DFT (r2SCAN) predicts that titanium(III) oxyfluoride (Pmmn) has a width of the transparency window above the lowest plasmon of 0.21 eV, a spectral width of the hyperbolic region of 1.41 eV, a C*ab of 55, a L* of 81, an a* (+ red, − green) of -25 and a CIELAB yellow-blue coordinate b* of 49.
r2SCAN+rVV10 predicts that RbYI₃ (P6₃/mmc) has a width of the transparency window above the lowest plasmon of 2.91 eV, a spectral width of the hyperbolic region of 0.82 eV, a C*ab of 5, a L* of 35, an a* (+ red, − green) of 1 and a CIELAB yellow-blue coordinate b* of -5.
DFT (r2SCAN) predicts that LiCaHg (Pnma) has a width of the transparency window above the lowest plasmon of 0.00 eV, a spectral width of the hyperbolic region of 0.00 eV, a C*ab of 1, a L* of 90, an a* (+ red, − green) of -1 and a CIELAB yellow-blue coordinate b* of -1.
r2SCAN+rVV10 gives MoReO₄F₂ (P4/mmm) a width of the transparency window above the lowest plasmon of 0.46 eV, a spectral width of the hyperbolic region of 0.97 eV, a C*ab of 27, a L* of 83, an a* (+ red, − green) of -10 and a CIELAB yellow-blue coordinate b* of 25.
DFT (r2SCAN) predicts that ScTiN₂ (I4₁/amd) has a width of the transparency window above the lowest plasmon of 0.04 eV, a spectral width of the hyperbolic region of 0.00 eV, a C*ab of 16, a L* of 45, an a* (+ red, − green) of 10 and a CIELAB yellow-blue coordinate b* of -12.
DFT (r2SCAN) predicts that Rb3Au7 (Cmmm) has a width of the transparency window above the lowest plasmon of 0.00 eV, a spectral width of the hyperbolic region of 0.12 eV, a C*ab of 10, a L* of 67, an a* (+ red, − green) of 0.00 and a CIELAB yellow-blue coordinate b* of -10.
r2SCAN+rVV10 predicts that KSrPt₂P₂ (P-3m1) has a width of the transparency window above the lowest plasmon of 0.00 eV, a spectral width of the hyperbolic region of 1.06 eV, a C*ab of 12, a L* of 83, an a* (+ red, − green) of -6 and a CIELAB yellow-blue coordinate b* of 10.
r2SCAN+rVV10 gives Na2AgBi (P4/mmm) a width of the transparency window above the lowest plasmon of 0.00 eV, a spectral width of the hyperbolic region of 0.72 eV, a C*ab of 3, a L* of 90, an a* (+ red, − green) of -2 and a CIELAB yellow-blue coordinate b* of -3.